First-principles data

Crystal, Symmetry, Functional, Result
orthorhombic B4 Mn1 V1 W2, "Pmm2, no. 25", r²SCAN, interband ε2 (0.5 eV) 62; interband ε2 (0.75 eV) 39; interband ε2 (1 eV) 42; interband ε2 (1.25 eV) 38; interband ε2 (1.5 eV) 29; interband ε2 (2 eV) 22
orthorhombic Ga5 Rh3 Y2, "Ibam, no. 72", r²SCAN, interband ε2 (3 eV) 12; interband ε2 (5 eV) 8.7
hexagonal Ce1 Ga3 Pd2, "P6/mmm, no. 191", r²SCAN, interband ε2 (3 eV) 10; interband ε2 (5 eV) 9.1
CoSbS2, R-3m, r²SCAN, interband ε2 (0.5 eV) 2.1; interband ε2 (0.75 eV) 4.8; interband ε2 (1 eV) 13; interband ε2 (1.25 eV) 18; interband ε2 (1.5 eV) 20; interband ε2 (2 eV) 16
Ni8Ge2Si, C2/m, r²SCAN, interband ε2 (3 eV) 8.9; interband ε2 (5 eV) 9.1
Ba2Ca6Pt, Fm-3m, r²SCAN, interband ε2 (0.5 eV) 77; interband ε2 (0.75 eV) 36; interband ε2 (1 eV) 18; interband ε2 (1.25 eV) 15; interband ε2 (1.5 eV) 12; interband ε2 (2 eV) 9.0
monoclinic Au1 Hf4 Sb1, "C2/m, no. 12", r²SCAN, interband ε2 (3 eV) 17; interband ε2 (5 eV) 9.3
tetragonal Ag1 Au2 Bi1, "P4/mmm, no. 123", r²SCAN, interband ε2 (0.5 eV) 57; interband ε2 (0.75 eV) 33; interband ε2 (1 eV) 26; interband ε2 (1.25 eV) 24; interband ε2 (1.5 eV) 23; interband ε2 (2 eV) 19
ScMg2In, Cmcm, r²SCAN, interband ε2 (0.5 eV) 35; interband ε2 (0.75 eV) 31; interband ε2 (1 eV) 28; interband ε2 (1.25 eV) 28; interband ε2 (1.5 eV) 32; interband ε2 (2 eV) 22
FeIrAl2, P4/mmm, r²SCAN, interband ε2 (0.5 eV) 15; interband ε2 (0.75 eV) 22; interband ε2 (1 eV) 25; interband ε2 (1.25 eV) 34; interband ε2 (1.5 eV) 31; interband ε2 (2 eV) 18
orthorhombic Mg1 Ru5 Sc6, "Immm, no. 71", r²SCAN, interband ε2 (0.5 eV) 71; interband ε2 (0.75 eV) 44; interband ε2 (1 eV) 37; interband ε2 (1.25 eV) 23; interband ε2 (1.5 eV) 16; interband ε2 (2 eV) 15
rhombohedral C1 N3 Sc8, "R-3m, no. 166", r²SCAN, interband ε2 (0.5 eV) 14; interband ε2 (0.75 eV) 14; interband ε2 (1 eV) 14; interband ε2 (1.25 eV) 19; interband ε2 (1.5 eV) 15; interband ε2 (2 eV) 7.9
tetragonal Ag1 Ca5 In4, "P4/mmm, no. 123", r²SCAN, interband ε2 (0.5 eV) 42; interband ε2 (0.75 eV) 24; interband ε2 (1 eV) 15; interband ε2 (1.25 eV) 14; interband ε2 (1.5 eV) 15; interband ε2 (2 eV) 8.6
tetragonal Ag1 Pt5, "P4/mmm, no. 123", r²SCAN, interband ε2 (0.5 eV) 162; interband ε2 (0.75 eV) 87; interband ε2 (1 eV) 53; interband ε2 (1.25 eV) 41; interband ε2 (1.5 eV) 32; interband ε2 (2 eV) 20
Mg3RuPd2In3, P-62m, r²SCAN, interband ε2 (3 eV) 9.7; interband ε2 (5 eV) 5.6
orthorhombic Au3 Ba4 In1, "Pmm2, no. 25", r²SCAN, interband ε2 (0.5 eV) 56; interband ε2 (0.75 eV) 37; interband ε2 (1 eV) 24; interband ε2 (1.25 eV) 17; interband ε2 (1.5 eV) 14; interband ε2 (2 eV) 7.7
hexagonal Ge1 Ru3 Sc3 Si2, "P-62m, no. 189", r²SCAN, interband ε2 (0.5 eV) 5.4; interband ε2 (0.75 eV) 25; interband ε2 (1 eV) 23; interband ε2 (1.25 eV) 21; interband ε2 (1.5 eV) 24; interband ε2 (2 eV) 19
tetragonal Rh3 Ti4 Zn1, "P4/mmm, no. 123", r²SCAN, interband ε2 (3 eV) 18; interband ε2 (5 eV) 12
tetragonal Co1 Ge1 Ni1 Ti1, "I-4m2, no. 119", r²SCAN, interband ε2 (3 eV) 23; interband ε2 (5 eV) 9.2
cubic Ga1 Mn2 Nb1, "Fm-3m, no. 225", r²SCAN, interband ε2 (3 eV) 16; interband ε2 (5 eV) 11
tetragonal Fe1 V5 W4, "P4/mmm, no. 123", r²SCAN, interband ε2 (3 eV) 21; interband ε2 (5 eV) 19
HfTiMnIn, P4mm, r²SCAN, interband ε2 (3 eV) 16; interband ε2 (5 eV) 10
tetragonal ordered Ta2Se0.5S0.5, "P4mm, no. 99", r²SCAN+rVV10, interband ε2 (3 eV) 13; interband ε2 (5 eV) 9.6
tetragonal Ag1 La2 Pd9, "P4/mmm, no. 123", r²SCAN, interband ε2 (0.5 eV) 29; interband ε2 (0.75 eV) 24; interband ε2 (1 eV) 19; interband ε2 (1.25 eV) 18; interband ε2 (1.5 eV) 20; interband ε2 (2 eV) 17